First-principles data

Within r2SCAN+rVV10, WO2Cl2 (Pmc21) (-3% biaxial strain in the (100) plane) (remark: without LO-TO splitting) is found to have a top zone-centre optical mode of 1062 cm-1.
Within r²SCAN, SrMgCu (P4/nmm) is found to have a density of states within about 0.2 eV of the Fermi energy of 0.637 states/eV per atom, a polarization-averaged intraband plasma energy of 4.893 eV, a bare in-plane plasma frequency ω_p,ab of 5.498 eV, an unscreened plasma frequency along c of 3.370 eV, a (ρλ)_avg over directions of 13.80 10⁻¹⁶ Ω m² and a basal-plane ρλ of 11.27 10⁻¹⁶ Ω m².
Within PBEsol, Al1 In4 P1 Sb4 (R3m) (on the lattice of Ga4AlPSb4) is found to have a density of states within about 0.2 eV of the Fermi energy of 0.030 states/eV per atom.
Within PET-OMat-S (machine-learned potential), CdSiN2 (I-42d) is found to have a mean atomic volume of 12.1 Å^3/atom.
Within vdW-DF2, ScPdP (P-62m) is found to have a mean atomic volume of 17.3 Å^3/atom.
SnTiO3 (P21/m) was studied in TASK, where its orientationally averaged effective hole mass (harmonic average) equals 1.303 m₀.
TiPd5Si4 (P4/mmm) was studied in LDA, where its density of states within about 0.2 eV of the Fermi energy equals 0.651 states/eV per atom and its highest spin moment of any atom equals 0.000 μB.
C15 TaV₂ (-3% uniaxial strain along [110], other dimensions held) was studied in mBEEF, where its calculated bandgap equals 0.00 eV. In experiments on unstrained TaV2 (C-15, Fd-3m), the band gap is 0 eV (a metal, no gap).
Au9 Ni1 Pt2 (C2/m) (+3% biaxial strain in the (001) plane, other dimensions held) was studied in r2SCAN+SOC, where its density of states within about 0.4 eV of the Fermi energy equals 0.569 states/eV per atom.
Within HSE06, Br2 F1 H1 Rb4 (P2/m) is found to have a calculated bandgap of 4.80 eV.
Within r²SCAN, Al5 Co2 Cu1 (Pm) is found to have a mean atomic volume of 12.9 Å^3/atom.
Within PET-OMat-S (machine-learned potential), Mg2CdZn2Se5 (R3m) is found to have a mean atomic volume of 26.2 Å^3/atom.
Within LDA, Cr5 Ti1 (C2/m) is found to have a density of states within about 0.2 eV of the Fermi energy of 0.673 states/eV per atom.
Within TM, Mg1 N1 O1 Y1 (P4/mmm) is found to have an electron effective mass m* of 0.27 m₀.
Within r²SCAN, Mo1 Si1 Ti1 (P4/nmm) is found to have a ρ of 6.168 g/cc, a mean NN distance of 2.565 angstrom, an a of 3.644 angstrom, a c of 6.972 angstrom and a mean distance between the molybdenum site and the 8 closest atoms of 2.613 angstrom.
Hf2 Ru1 (P3̄m1) was studied in PBEsol, where its mean atomic volume equals 17.8 Å^3/atom.
Within r²SCAN, Ge6 Si1 Sn1 (P3m1) is found to have a mean atomic volume of 23.9 Å^3/atom.
Br6 In1 Mg1 Rb1 (P312) was studied in PET-OMAD-S (machine-learned potential), where its lowest optical-branch frequency at the BZ center (negative for an imaginary mode) equals 37.87 cm-1.
As3 In6 P1 Sb2 (P3m1) was studied in r²SCAN (remark: without LO-TO splitting), where its top zone-centre optical mode equals 305 cm-1.
As1 Ga2 P1 S6 Se2 (P1) was studied in MGGAC, where its orientationally averaged effective hole mass (harmonic average) equals 0.971 m₀.
LiYNiSi (F-43m) was studied in r²SCAN, where its orientationally averaged effective hole mass (harmonic average) equals 0.347 m₀.
Within PBEsol+SOC, Ge2 Ti2 V1 Zr1 (P4̄m2) (-1.5% biaxial strain in the (001) plane) is found to have a density of states within about 0.2 eV of the Fermi energy of 0.852 states/eV per atom.
Within HSE12, Mn1 O6 Sr2 Te1 (Fm3̄m) (remark: not the ground state) is found to have a net magnetization of 0.50 μB per atom.
Within MACE-MPA-0 (machine-learned potential), Ca2 O3 Ta1 (C2/m) is found to have a Γ-point frequency of the computational cell's topmost phonon branch of 426.6 cm-1.